Computed values

| Compound | Space group | Case | Method | Remark | Result |
|---|---|---|---|---|---|
| fcc Cu(111) roughened by a half-monolayer strip of its own atoms between two straight steps | - | steps about 13.1 Å apart, 66 Å² surface cell | r²SCAN | not checked against measurements | k∥-conserving fraction of electron reflection 0.27; fraction of electron reflection that is interband 0.00 |
| gas-phase reaction Si3H8 + NH3 → SiH(SiH3)2(NH2) + H2 | - | - | CCSD(T)//PBE0-D3(BJ) | - | ΔH_298K for the reaction -21.8 kJ mol⁻¹ |
| interstitial H in a non-crystalline In-Ga-Zn mixed oxide (In:Ga:Zn = 3:2:1 by moles of metal) | - | -1 charge, hydroxyl H on an O linked to Ga at 1.99, 2.04 Å, next O at 1.8 Å from H | r²SCAN | a learned potential made the glass; this method's wavenumbers just missed their lab check | harmonic ν(O-H) 3320 cm-1; d_O-H 0.984 Å; Bader charge of H 0.58 e |
| an O vacancy with added 2 H near the interface of amorphous HfO2 on amorphous InGaZn4O7 | - | 1.0 Å into the amorphous HfO2 from interface 1 | r²SCAN | one site in one model; the defect moves or rebonds away from this site; a lower structure may be missing; the passivant doesn't stay bonded at the defect; its depth differs with its charge; not checked against measurements | reaction energy for defect passivation using H2 molecules as source or sink of atoms, Fermi level at the middle of the amorphous InGaZn4O7 band gap (exothermic negative) -2.48 eV |
| non-crystalline InGaZnO4 | - | Zn atom (bonded to 5 O at 2.01 to 2.23 Å), defect-free, melt-quenched sample 5 | HSE06 on r²SCAN geometries | such values missed their lab check; a learned potential made the glass | ⁶⁷Zn NQCC (C_Q) 18.0 MHz |
| the reaction CH3C(CH)O* → CH3C(C)O* + H* on Al-terminated RuAl(100) | - | - | harmonic transition-state theory on optB88-vdW//rev-vdW-DF2 | the same calculation in rev-vdW-DF2 missed its lab check on barriers; a much lower path may exist | log10(k1/s⁻¹), forward step, T = 200 °C -3.6; log10(k1/s⁻¹), forward step, T = 300 °C -0.8; log10(k1/s⁻¹), forward step, T = 400 °C 1.2; log10(k_rev/s⁻¹) at 300 °C, per site at unit coverages 1.5 |
| bare (001) surface of monoclinic HfO2 | - | etch step *HfF2 + HF(g) → *HfF2-F + H (on 1 O) (HF splitting its H-F bond; once the site has reacted with 2 HF), 1.06 nm² supercell | ωB97M-V//r²SCAN+rVV10 | not checked against measurements; other bonds change too; the surface is metastable, as it has a lower form | overall reaction energy of the same dissociative step from non-interacting reactants to the most stable final state found (which may not be bonded as written) -1.72 eV |
| gas-phase reaction AlCl2(OAc) → AlCl2 + OAc | - | - | ωB97M(2)//PBE0-D3(BJ) | not checked against measurements | ΔH_diss(298 K) of the bond 576.5 kJ mol⁻¹ |
| monoclinic (P21/c) ZrO2 with Al on 6.25% of the cation sites and Ta on 6.25% of the cation sites | - | clamped to the polar phase's (001) plane at 0% biaxial strain, in its own lowest orientation, one quasi-random Zr28Al2Ta2O64 cell | PBEsol | not checked against measurements | mean static k value at fixed strain 21.3; static permittivity normal to the film at fixed strain, with its long axis along the film's normal and its twofold axis in the film's plane 17.5; mean optical dielectric constant 5.31; lowest principal static κ at fixed strain 17.3; middle principal static relative permittivity at fixed strain 23.2; largest principal low-frequency dielectric constant, clamped (fixed strain) 23.3 |
| cubic AuLi2Sb | F-43m | r2SCAN-relaxed structure | LAK + Boltzmann transport with a constant mean free path | not checked against measurements; the lattice has imaginary phonons at 295 K in one or more functionals | transverse orbital magnetoresistance ratio averaged over three axes for field times mean free path of 100 T nm 7.3 %; transverse orbital magnetoresistance ratio averaged over three axes for field times mean free path of 1000 T nm 290 %; longitudinal Lorentz-force magnetoresistance Δρ/ρ0 (three-axis mean, B × mean free path = 100 T nm) 6.6 %; longitudinal Lorentz-force magnetoresistance Δρ/ρ0 (three-axis mean, B × mean free path = 1000 T nm) 150 % |
| isolated system of one neutral rubidium atom and one neutral lead atom | - | ΔE = E_pair − ΣE_atom, lowest electronic state identified | scalar-relativistic r²SCAN | not checked against measurements; lacks spin-orbit coupling, which matters here | potential energy of interaction with the atoms 1.8 Å apart 14.57 eV; potential energy of interaction with the atoms 2 Å apart 7.274 eV; potential energy of interaction with the atoms 2.2 Å apart 3.542 eV; potential energy of interaction with the atoms 2.4 Å apart 1.357 eV; potential energy of interaction with the atoms 2.6 Å apart -0.024 eV; potential energy of interaction with the atoms 2.8 Å apart -0.803 eV |
| gaseous Te(OEt)2⁻ | - | doublet, anion of: diethoxotellurium | ωB97X-D3(BJ) | - | Te Hirshfeld charge -0.03 e; Hirshfeld charge on each ethoxo ligand -0.48 e; spin population (Hirshfeld) of the tellurium atom 0.77; Hirshfeld spin population on each ethoxo ligand 0.11 |
| gaseous GeMe3(StBu) | - | name: (tert-butanethiolato)trimethylgermane | binary-encounter-Bethe (BEB) theory on Hartree-Fock orbitals with an ωB97M-V threshold | not checked against measurements | electron-impact total ionization cross section (TICS) at 70 eV 26.4 Å²; electron-impact total ionization cross section (TICS) at 100 eV 25.4 Å²; electron-impact total ionization cross section (TICS) at 200 eV 19.7 Å²; electron-impact total ionization cross section (TICS) at 500 eV 11.3 Å²; electron-impact total ionization cross section (TICS) at 1000 eV 6.81 Å² |
| monoclinic AlCu | C2/m | Al vacancy, Al sublattice 4i, first neighbor Cu, first-neighbor distance 2.43 Å, cell choice β = 125° | PBEsol + dilute-defect thermodynamics | not checked against measurements | E_f,eff (low T, stoichiometric composition) 1.49 eV |
| HfCo3B2 | P6/mmm | r2SCAN structure | LAK + Boltzmann transport with a constant relaxation time | the same calculation in r2SCAN missed its lab check on Hall coefficients for a constant mean free path; the lattice has imaginary phonons at 295 K in one or more functionals; so anisotropic that a polycrystal's value can lie far from the mean | ordinary RH (B ∥ a, B → 0, 295 K) 1.08 ×10⁻¹⁰ m³/C; RH (ordinary, B → 0, B ∥ c, T = 295 K, negative if electron-like) -0.447 ×10⁻¹⁰ m³/C; ordinary ⟨RH⟩ (295 K, B → 0, orientation average) 0.575 ×10⁻¹⁰ m³/C |
| CH3CHCHC adsorbed on Sc/Si-terminated ScSi(010) (axes c < a < b) | - | - | optB88-vdW//rev-vdW-DF2 | the same calculation in rev-vdW-DF2 missed its lab check; the program warned about an electronic state | formation energy ΔEf with respect to gaseous CH4 and H2 3.66 eV |
| reaction Mo(N(CH3)2)4(g) + 2 SiH3N(CH3)2(g) → MoSi2(s) + 6 HN(CH3)2(g) | - | - | CCSD(T) with measured sublimation enthalpies and rev-vdW-DF2's formation energy of the solid | - | ΔH_rxn(298 K) -3.38 eV |
| (101)-oriented alpha-cristobalite SiO2 with a silanol number of 4.9 OH/nm2 (all single silanols) | - | reaction O-SiH(NMe2)2* + NH2 → O-Si(NMe2)2* + NH3 (hydrogen abstraction by a radical; following O-H* + SiH(NMe2)3 → O-SiH(NMe2)2* + HNMe2; the grafted Si is bonded to one O of the surface), cell area 1.63 nm² | HSE06-D3(BJ)//r²SCAN+rVV10 with a ωB97M-V cluster correction | not checked against measurements | reaction energy from separated reactants to separated products -0.59 eV; reaction energy from isolated reactants to adsorbed products (before desorption) -1.13 eV; energy of desorption of the volatile reaction product 0.54 eV |
| 1H-MoSe2 monolayer, free-standing, with one top-side Se point vacancy and one Cs atom | - | at the saddle point for penetration through the sheet | r²SCAN+rVV10 | - | out-of-plane position relative to the sheet center plane -1.43 Å; Bader charge of Cs 0.60 e; site-projected moment of Cs (Hirshfeld scheme) 0.08 μ_B; net magnetic moment (spin) 1 μ_B; d_min(Cs–Se) 2.75 Å; d_min(Cs–Mo) 2.78 Å |
| amorphous InGaZnO_x (In/Ga/Zn molar ratio 5/1/6) | - | Zn atom (bonded to 4 O; 3.59 Å from the defect) at an O vacancy holding one H (charge +1; as H on metal; the missing O was bonded to 1 In, 1 Ga and 1 Zn; nearest metals Ga at 1.8 Å, In at 2.0 Å, Zn at 2.8 Å, In at 3.4 Å and Zn at 3.7 Å) | r²SCAN | not checked against measurements; a learned potential made the glass; without the cell's charged background, about 0.2 eV higher per unit of positive charge; with the core hole its sign may differ | Zn 1s binding energy shift in the initial-state approximation, relative to the Zn mean in the pristine film -0.12 eV; initial-state chemical shift of the Zn 1s XPS binding energy from the same atom's defect-free value -0.01 eV |
| hexagonal GaV2C | P6_3/mmc | (11-20) surface orientation, in-plane transport direction orthogonal to [1-100], no grain boundaries, purely diffuse surface scattering | r²SCAN + a Boltzmann size-effect model | not checked against measurements; its bulk resistivity comes from a calculation that missed its lab check | thin-film resistivity at 295 K and 5 nm thickness 63.6 uOhm cm; thin-film resistivity at 295 K and 10 nm thickness 52.8 uOhm cm; thin-film resistivity at 295 K and 20 nm thickness 47.3 uOhm cm |
| cubic Sn7Ru3 | Im-3m | r2SCAN-relaxed structure | HSE06 | - | ρ₀ × λ, isotropic constant electron mean free path 25.7 ×10⁻¹⁶ Ω m² |
| gaseous As2H4 | - | name: diarsane | PBE0-D3(BJ)//ωB97X-D3(BJ) | not checked against measurements | adiabatic EA 0.13 eV; anion VDE 0.84 eV |
| gas-phase reaction TiCpCl3 → TiCl3 + Cp | - | - | RPBE//PBE0-D3(BJ) | not checked against measurements | ΔH_298K of reaction 261.9 kJ mol⁻¹ |